Crystal; Space group; Case; Method; Result
L12 LaSn3; Pm-3m; 119Sn Mössbauer spectrum; r2SCAN meta-GGA; "Sn isomer shift δ (vs. CaSnO₃ or SnO₂) 2.48 mm/s; Mössbauer quadrupole splitting of tin -1.43 mm/s; EFG Vzz (Sn) 17.2 ×10²¹ V/m²; tin electric field gradient (EFG) asymmetry parameter 0.00"
C₂₄H₃₇AuCl₄O₁₀; P1̄; -; r²SCAN+rVV10; "Bader volume averaged over Au sites 21.1 Å³; Bader volume averaged over H sites 5.7 Å³; Bader volume averaged over C sites 8.8 Å³; Bader volume averaged over O sites 13.4 Å³; Bader volume averaged over Cl sites 30.3 Å³"
Sr₃Zn₄; Immm; -; r2SCAN meta-GGA; "Im ε_inter at ħω = 0.5 eV 75; Im ε_inter at ħω = 0.75 eV 41; Im ε_inter at ħω = 1 eV 26; Im ε_inter at ħω = 1.25 eV 19; Im ε_inter at ħω = 1.5 eV 17; Im ε_inter at ħω = 2 eV 7.5"
C₁₆H₄N₄Cl₄; P1̄; -; r²SCAN+rVV10; "electron effective mass at 10° from the b axis 1.7 m_0; electron effective mass in a direction tilted 21 degrees from the a axis 11 m_0; me* at 10° from the ab-plane normal 23 m_0"